With PBEsol+D3(BJ), we obtain for MgZn2In2Se6 [P1] (-1% biaxial strain in the (100) plane) a computed band gap of 0.89 eV.

With DFT (LDA), we obtain for ZnIn2Se4 [P-42m] an electron effective mass of 0.11 m_e.

With DFT-r2SCAN, we obtain for PtNi₂Si₂ [P4/mbm, #127] a formation energy of -0.50 eV/atom.

With DFT-r2SCAN, we obtain for Fe₃Rh₄Ge [P4/mmm, #123] (at 8 GPa) a magnetic moment of 1.58 μB/atom.

Calculations on Pb₂AlTaO₆ [Fm-3m, #225] (at 6 GPa) with GAM yield a lowest optical phonon at the zone centre (negative if imaginary) of 53.91 cm⁻¹.

With SG4, we obtain for Bi2TaNbO8 [C2] a hole mass (harmonic mean over directions) of 0.702 m_e.

With r2SCAN+D3(BJ), we obtain for SrPtTeO₆ [P312, #149] (-3% biaxial strain in the (0001) plane) an energy relative to the unstrained cell of 22.66 meV/atom and a mean in-plane stress, positive in tension of -8.690 GPa.

Calculations on tetragonal MoGe₂ (-3.6% uniaxial strain along [100], other dimensions held) with DFT-r2SCAN (remark: without LO-TO splitting) yield a highest zone-center phonon of 272 cm-1.

With DFT-HSE06, we obtain for Ba₂PdAuP₂ [P-6m2, #187] (at 4 GPa) (remark: doubtful: the average over energy may be far from the value at the Fermi level itself, and can even change the other way) a density of states within about 0.2 eV of the Fermi level of 0.167 states/eV per atom.

Calculations on SrGa₂Se₄ [I422, #97] with r2SCAN+D4 yield a static dielectric constant of 10.5.

With PET-MAD-S 1.6 (machine-learned potential), we obtain for Rb2AcYTe2S2 [P2/m] a volume of 35.6 Å³/atom.

With DFT-PBEsol, we obtain for Mg₂CaBN₃ [P6₃/mmc, #194] a volume of 14.2 Å³/atom.